First-principles data

Task: estimate the HSE06+D3 result for a sheet of MgSnSi2O6 in R3 (2 layers).
Answer: avg. NN distance rNN 1.823 Å, thickness between the outermost atoms 10.45 Å and average interlayer spacing 6.859 Å

Q: What does HSE12 give for a F6FeLa(001) slab in No. 225 (4.3 Å slab)?
A: The calculated energy band gap is 5.11 eV.

Q: What does DFT (PBEsol) give for Ca2InIr2 in No. 127?
A: The lowest optical phonon frequency at Γ (imaginary shown as negative) is 49.43 cm^-1.

Task: estimate the DFT-LDA result for a Pb dopant on a Sn site in SnTe in No. 62 (substituted fraction x = 1/16) (remark: doubtful: it includes the strain energy of another functional's geometry).
Answer: ΔE_sub -0.20 eV

Q: What does HSE06 hybrid DFT give for a neutral Ag antisite on the Hf site in AgCo4Hf in No. 216 (24-site supercell, all Δμ = 0 relative to the elemental phases) (remark: doubtful: it includes the strain energy of another functional's geometry)?
A: The formation enthalpy is 1.06 eV.

Task: estimate the DFT (PBEsol) result for a (10-10) film of GaHf2Ni4Zn (thickness ≈ 10 Å, Pd substituted for the outermost Ni).
Answer: calculated energy band gap 0.00 eV

Task: estimate the v2-sregTM result for a Br dopant on a S site in AgPt2S4 in No. 141 (substituted fraction x = 1/16).
Answer: electronic DOS in a window of about ±0.4 eV centered on the Fermi energy 0.412 states/eV per atom

Task: estimate the PBEsol+D3(BJ) result for a neutral vacancy on the O sublattice (site 1 of 3) in theta-Al2O3 (supercell size: 30 atoms).
Answer: calculated widest band gap in the vicinity of the Fermi level 3.562 eV and calculated E_LUMO − E_HOMO 3.562 eV
In the lab, undoped Al2O3 (θ, C2/m) shows a band gap of 7.4 eV.

Q: What does SevenNet-l3i5+D3(BJ) (machine-learned potential) give for a F4LiY(001) slab in No. 88 (8.0 Å slab)?
A: The γ_surf is 0.82 J/m^2.

Q: What does r2SCAN meta-GGA give for a CrGe2(001) slab in No. 62 (12.3 Å slab) (remark: doubtful: this method may have relaxed the cell to another structure than the given one)?
A: The vacuum work function is 4.01 eV.

Q: What does DFT-LDA give for a neutral Cr-on-Hf antisite in HfCrAl6 in P4/mmm (32-atom cell)?
A: The electronic DOS in a window of about ±0.4 eV centered on the Fermi energy is 0.492 states/eV per atom, the spin polarization near EF is 10.23 %, the cell spin magnetic moment is 5.536 μ_B and the largest local spin magnetic moment μ_spin is 1.667 μ_B.

Q: What does r2SCAN+rVV10 give for the (010) surface of Tl2ZrSe3 in P21/m (4.0 Å film) (remark: doubtful: it includes the strain energy of another functional's geometry)?
A: The γ_surf is 0.38 J/m^2.

Task: estimate the DFT (PBEsol) result for a (10-10) film of GaLa6Sb2 (around 15 Å in thickness, indices relative to the ordered structure's axes, outermost La exchanged for Lu).
Answer: electronic DOS in a window of about ±0.2 eV centered on the Fermi energy 1.404 states/eV per atom

Task: estimate the DFT-LDA result for the (110) surface of MgZrPdAg in F-43m (18.6 Å film).
Answer: electronic DOS in a window of about ±0.2 eV centered on the Fermi energy 0.695 states/eV per atom

Q: What does DFT-LDA give for a BiSn2Zn(11-20) slab in No. 160 (4.4 Å slab)?
A: The calculated energy band gap is 0.00 eV.

Task: estimate the rSCAN result for P substituting for Se (site 3 of 3) in Sb2Se3 in P21/m (1 in 24).
Answer: calculated E_LUMO − E_HOMO 0.000 eV

Q: What does PBEsol+D3 give for Cd3Hg2SeTe4 in No. 8?
A: The calculated energy band gap is 0.00 eV.

Q: What does HSE06 hybrid DFT give for the (110) surface of Mg5PdCu4 in P4/mmm (4.4 Å film)?
A: The calculated energy band gap is 0.00 eV.

Q: What does HISS give for La4O4PbSn3 in No. 107?
A: The mean atomic volume is 23.5 A^3/atom.

Q: What does PET-MAD-S 1.6 (machine-learned potential) give for GeHf3Si2Zr3 in No. 189?
A: The mean atomic volume is 19.6 A^3/atom.

Task: estimate the HSE06+D3 result for Bi2Ga2Ge2SSe in No. 6.
Answer: calculated energy band gap 0.47 eV

Task: estimate the DFT-LDA result for a (101) film of NbPd (slab thickness ca. 9 Å, Miller indices {111} in the underlying cubic lattice, Ta substitution at the outermost Nb positions).
Answer: vacuum work function 5.29 eV

Task: estimate the DFT (PBEsol) result for a SbSc2Se(001) slab in No. 62 (13.4 Å slab).
Answer: vacuum work function 2.33 eV

Task: estimate the r2SCAN meta-GGA result for a neutral vacancy on the Ga sublattice (site 2 of 6) in Al2Ga6N5P3 in No. 6 (32-site supercell, all Δμ = 0 relative to the elemental phases) (remark: doubtful).
Answer: formation enthalpy 5.35 eV